1. TaMoW2 (Pmmm): vdW-DF volume 16.9 Å³/atom